Simulation summary

Pb2MnN2 (I4/mmm) | DFT (PBEsol) | near-Fermi-level density of states (DOS, window half-width ≈ 0.2 eV) 0.246 states/eV per atom | largest local magnetic moment (spin contribution) 3.063 μB